Computed values

crystal, symmetry, method, remark, result
intermetallic GaAl₅, "P3̄m1, no. 164", r²SCAN, "metallic, and in good metals electrons carry most of the heat", electronic thermal conductivity LσT at 300 K (Wiedemann–Franz) 200 W/mK; B/G ratio 2.93; v_l 5.98 km/s; shear wave velocity 2.89 km/s; Debye velocity 3.25 km/s; characteristic Debye temperature Θ 384 K; amorphous limit of the lattice thermal conductivity 1.0 W/mK
intermetallic HfTaAg, "P4/nmm, no. 129", r²SCAN, "metallic, and in good metals electrons carry most of the heat", electronic thermal conductivity LσT at 300 K (Wiedemann–Franz) 25 W/mK; B/G ratio 2.40; v_l 4.05 km/s; shear wave velocity 2.09 km/s; Debye velocity 2.34 km/s; characteristic Debye temperature Θ 262 K; amorphous limit of the lattice thermal conductivity 0.65 W/mK
intermetallic MnPd₂Pt₅, "I4/mmm, no. 139", r²SCAN, "metallic, and in good metals electrons carry most of the heat", Wiedemann–Franz estimate of the electron thermal conductivity in PBEsol at 300 K 67 W/mK; B/G ratio 2.94; v_l 4.36 km/s; shear wave velocity 2.11 km/s; Debye velocity 2.37 km/s; characteristic Debye temperature Θ 286 K; amorphous limit of the lattice thermal conductivity 0.78 W/mK
intermetallic MgHfCu₂, "P4/mmm, no. 123", r²SCAN, "metallic, and in good metals electrons carry most of the heat", electronic thermal conductivity LσT at 300 K (Wiedemann–Franz) 36 W/mK; B/G ratio 2.05; v_l 4.21 km/s; shear wave velocity 2.29 km/s; Debye velocity 2.55 km/s; characteristic Debye temperature Θ 300 K; amorphous limit of the lattice thermal conductivity 0.76 W/mK
TaCu2Zn3, P4/mmm, r²SCAN, "metallic, and in good metals electrons carry most of the heat", electronic thermal conductivity LσT at 300 K (Wiedemann–Franz) 67 W/mK; B/G ratio 2.28; v_l 4.78 km/s; shear wave velocity 2.52 km/s; Debye velocity 2.81 km/s; characteristic Debye temperature Θ 352 K; amorphous limit of the lattice thermal conductivity 0.96 W/mK
ZrTe3, P21/m, r2SCAN+rVV10, "metallic, and in good metals electrons carry most of the heat", electronic thermal conductivity at 300 K from the Wiedemann–Franz law (PBEsol+SOC) 18 W/mK; B/G ratio 1.76; v_l 2.94 km/s; shear wave velocity 1.67 km/s; Debye velocity 1.86 km/s; characteristic Debye temperature Θ 179 K; amorphous limit of the lattice thermal conductivity 0.37 W/mK
gold indium antimonide (Au₂InSb), "P6̄m2, no. 187", r²SCAN, "metallic, and in good metals electrons carry most of the heat", electronic thermal conductivity LσT at 300 K (Wiedemann–Franz) 45 W/mK; B/G ratio 3.79; v_l 3.26 km/s; shear wave velocity 1.44 km/s; Debye velocity 1.63 km/s; characteristic Debye temperature Θ 171 K; amorphous limit of the lattice thermal conductivity 0.42 W/mK
Ti3TaRu4, Pmmm, r²SCAN, "metallic, and in good metals electrons carry most of the heat", electronic thermal conductivity LσT at 300 K (Wiedemann–Franz) 58 W/mK; B/G ratio 2.02; v_l 6.25 km/s; shear wave velocity 3.41 km/s; Debye velocity 3.80 km/s; characteristic Debye temperature Θ 462 K; amorphous limit of the lattice thermal conductivity 1.2 W/mK